We ran ωB97X-D3(BJ) on gaseous Ti(vinyl)(NMe2)3⁺ (doublet, rearranged, cation of: tris(dimethylamido)(vinyl)titanium) and found that its Hirshfeld charge on the Ti atom is 0.49 e and its Hirshfeld spin population on the Ti atom is -0.01.